First-principles data

| formula | space group | system | functional | result |
|---|---|---|---|---|
| Ga3AlIn2N6 | P31m, no. 157 | uniaxial [1-100] strain of -3% | r2SCAN | effective mass of electrons 0.16 m_0 |
| KAs2 | Fd-3m, no. 227 | - | MACE-MPA-0 (machine-learned potential) | bulk modulus B0 52 GPa |